Simulation summary

When Al_{Hf}^× in Hf2PdAl3 (No. 194) (36 atoms/cell) is calculated with HSEsol, the density of states within about 0.4 eV of the Fermi level is 0.526 states/eV per atom.
When a (10-10)-oriented Ca3Sn surface (No. 176) (film thickness 12.4 Å) is calculated with vdW-DF3-opt1 (remark: doubtful: it includes the strain energy of another functional's geometry), the surface energy is 0.78 J/m2.
When Cr substituting for Ta (site 1 of 2) in 6R-TaS2 (R3m) (1 in 8) is calculated with HSE06, the density of states within about 0.4 eV of the Fermi level is 0.257 states/eV per atom, the spin polarisation near the Fermi level is -10.43 %, the net spin moment of the cell is 4.22 μB and the largest spin moment on one atom is 2.816 μB.
We ran MACE-MPA-0 (machine-learned potential) on a sheet of Ge2O3 (R-3) (1 layer) (remark: doubtful: it includes the strain energy of another functional's geometry) and found that its energy of formation is -1.58 eV/atom.
When Sb substituting for Se (site 2 of 4) in AgBSe2 (P1) (1 in 16) is calculated with GW (G0W0 from r2SCAN), the calculated widest gap near the Fermi level is 0.903 eV and the calculated gap between filled and empty levels is 0.903 eV.
When Ni_{Ge}^× (9-fold site) in Hf2TiNi4Ge4 (No. 71) (33 atoms/cell) is calculated with HSE12, the density of states within about 0.4 eV of the Fermi level is 0.271 states/eV per atom.
We ran PBEsol on a (100)-oriented NiFe surface (No. 129) (film thickness 3.7 Å) and found that its net moment is 1.73 μB/atom.
When BaCdCu4O6 (No. 12) is calculated with r2SCAN, the volume is 13.4 Å³/atom.
When SrMg6Sn2 (No. 123) is calculated with r2SCAN, the lattice constant a is 4.602 Å and the lattice constant c is 10.96 Å.
When Sc_{Ti} (next to 12 Nb and 2 Ti) in Ti3Nb13 (No. 38) (1 in every 6 substituted) is calculated with r2SCAN, the substitution energy is 0.37 eV.
When Ge_{Si} in MgAg2SiSe4 (No. 121) (1 in every 4 substituted) is calculated with r2SCAN, the calculated widest gap near the Fermi level is 0.990 eV and the calculated gap between filled and empty levels is 0.990 eV.
When a sheet of Sc2PTe2 is calculated with N12-SX, the density of states within about 0.4 eV of the Fermi level is 0.349 states/eV per atom.
When the (11-20) surface of CrB2 (R-3m) (7.2 Å film) is calculated with PBEsol, the work function is 5.10 eV. Experimentally, CrB2 (P6/mmm) has a work function of 3.1 eV (thermionic emission).
When Co_{Pd} in a sheet of FePd2O6 (1 in every 8 substituted) is calculated with LDA, the density of states within about 0.4 eV of the Fermi level is 0.433 states/eV per atom, the spin polarisation near the Fermi level is -90.07 %, the net spin moment of the cell is 9.011 μB and the largest spin moment on one atom is 1.774 μB.
We ran HSE06 on Ti substituting for Ga in LiZn2GaSe4 (I-42m) (1 in 4) (remark: doubtful) and found that its calculated widest gap near the Fermi level is 1.971 eV.
We ran PBEsol on a (110)-oriented Hf2RuZn surface (No. 123) (film thickness 13.6 Å) and found that its calculated band gap is 0.00 eV.
We ran r2SCAN on a (11-20)-oriented GaAl3BAs5 surface (No. 160) (film thickness 5.8 Å) and found that its surface energy is 0.72 J/m2.
We ran MS-B86bl on Au substituting for Ir (next to 10 Ir and 2 Ti) in TiIr7 (Fm-3m) (1 in 28) (remark: doubtful: it includes the strain energy of another functional's geometry) and found that its substitution energy is 1.14 eV.
When V_{O}^× (next to 1 Te) in SrTeO4 (No. 15) (24-atom supercell, elemental reference states) is calculated with revTPSS (remark: doubtful: it includes the strain energy of another functional's geometry), the defect formation energy is 1.42 eV.
We ran HISS on a neutral O vacancy in RaPdO3 (P63mc) (30-atom cell) and found that its calculated widest gap near the Fermi level is 1.767 eV and its calculated gap between filled and empty levels is 1.767 eV.
When Hf_{Ni} in ilmenite-type NiTiO3 (1 in every 8 substituted) is calculated with r2SCAN (remark: not the ground state), the calculated widest gap near the Fermi level is 1.857 eV and the calculated gap between filled and empty levels is 0.000 eV.
We ran HSE06 on Ca_{Ga} in WZ GaAs (1 in every 18 substituted) and found that its calculated widest gap near the Fermi level is 0.962 eV and its calculated gap between filled and empty levels is 0.000 eV. In experiments on undoped GaAs (phase not stated), the band gap is 1.43 eV (E0 gap).
When In_{Ge} in Sn2GeSi2 (No. 2) (1 in every 6 substituted) is calculated with HSE06 (remark: doubtful: it includes the strain energy of another functional's geometry), the substitution energy is 0.52 eV.
When BaCu2InS4 (I-42m) is calculated with r2SCAN, the lattice constant a is 6.542 Å, the lattice constant c is 8.330 Å, the density is 4.727 g/cm³, the mean distance to the nearest neighbour is 2.501 Å and the mean distance from S to its 3 nearest neighbours is 2.429 Å.
We ran SevenNet-l3i5 (machine-learned potential) on PtAuGa2 (Pmc21) and found that its bulk modulus is 101 GPa.
When HfTi2Ni2Si3 (No. 6) is calculated with HISS, the density of states within about 0.4 eV of the Fermi level is 0.466 states/eV per atom.
We ran r2SCAN on H_{i}^× in La2ScZn (No. 99) (32 atoms/cell) and found that its density of states within about 0.4 eV of the Fermi level is 1.130 states/eV per atom.
We ran HSE06 on Ta_{Zr} (site 2 of 2) in Zr4AuC2As (No. 187) (1 in every 16 substituted) and found that its substitution energy is 0.63 eV.
We ran HSE06 on TiNb10 (No. 12) and found that its density of states within about 0.4 eV of the Fermi level is 1.214 states/eV per atom.
When a (010)-oriented CsHgBrI2 surface (No. 11) (film thickness 6.7 Å) is calculated with HSE06, the calculated band gap is 3.89 eV.
We ran r2SCAN on La2WMoC3 (No. 8) and found that its lattice constant a is 12.51 Å, its lattice constant b is 3.460 Å, its lattice constant c is 6.012 Å and its β of the conventional cell is 117.2 °.
We ran HSE06 on Cu2TeSe3 (No. 9) and found that its calculated band gap is 1.40 eV.